First-principles data

According to HSE06, Rb$_2$ZnF$_6$ (Fm$\bar{3}$m, cubic) has a formation enthalpy of -1.87 eV per atom.
At the r²SCAN level, PbSi$_4$C$_5$ (I$\bar{4}$m2, tetragonal) shows a formation enthalpy of 0.11 eV per atom.
According to LDA, Zr$_2$PSeS (P2/m, monoclinic) (remark: doubtful: it includes the strain energy of another functional's geometry) has a formation enthalpy of -1.49 eV per atom.
According to PET-OMat-S (machine-learned potential), Zn3Ga2 (P-3m1) has a formation enthalpy of 0.10 eV per atom.
At the LDA level, K$_4$CuP$_2$S$_8$ (P$\bar{1}$, triclinic) (remark: doubtful: it includes the strain energy of another functional's geometry) shows a formation enthalpy of -0.86 eV per atom.
At the HSE06 level, InVO$_4$-V (remark: doubtful: it includes the strain energy of another functional's geometry) shows a formation enthalpy of -2.07 eV per atom.
At the r²SCAN level, Pb$_5$Sn$_2$S$_5$Se$_2$ (R3m, rhombohedral) shows a formation enthalpy of -0.61 eV per atom.
At the PET-MAD-S 1.6 (machine-learned potential) level, Pt$_3$Pd$_3$Ag$_3$In$_2$Ga (Cmm2, orthorhombic) shows a formation enthalpy of -0.36 eV per atom.
According to rVV10, CoPb$_2$I$_6$ (C2/m, monoclinic) has a formation enthalpy of -0.74 eV per atom.
At the LDA level, SrCaF$_4$ (I4$_1$/amd, tetragonal) shows a formation enthalpy of -4.49 eV per atom.
According to SCAN+rVV10, Sr$_2$IrRhN$_2$ (Pmmm, orthorhombic) has a formation enthalpy of -0.70 eV per atom.
According to AM05+SOC, LaPtZnAl$_2$ (I4mm, tetragonal) (remark: doubtful: it includes the strain energy of another functional's geometry) has a formation enthalpy of -0.73 eV per atom.